Computed values

DFT-r2SCAN gives Sr3MgO [Pm-3m] a relative mass increase Δm/m0 for the first Mg uptake step of 24.1 %.

DFT-r2SCAN gives UZnAs2 [P4/nmm] a relative mass increase Δm/m0 for the first Mg uptake step of 2.7 %.

r2SCAN+rVV10 gives Li4Hg3Sb [I4/mmm] a relative mass increase Δm/m0 for the first Mg uptake step of 1.3 %.

DFT-r2SCAN predicts that V4C3 [Cmmm] has a relative mass increase Δm/m0 for the first Mg uptake step of 60.8 %.

DFT-r2SCAN gives delta-MoN [P6_3mc] a relative mass increase Δm/m0 for the first Mg uptake step of 11.1 %.

DFT-r2SCAN predicts that Ca2Ni6P5 [Pmmn] has a relative mass increase Δm/m0 for the first Mg uptake step of 4.1 %.

DFT-r2SCAN predicts that YO [Fm-3m] has a relative mass increase Δm/m0 for the first Mg uptake step of 7.7 %.

DFT-r2SCAN gives TiNi6Cu [P4/mmm] a relative mass increase Δm/m0 for the first Mg uptake step of 7.9 %.

DFT-r2SCAN gives LiNi4Cd8 [I4/mmm] a relative mass increase Δm/m0 for the first Mg uptake step of 2.5 %.

r2SCAN+rVV10 predicts that Dy3FeGe3 [C2/m] has a relative mass increase Δm/m0 for the first Mg uptake step of 4.8 %.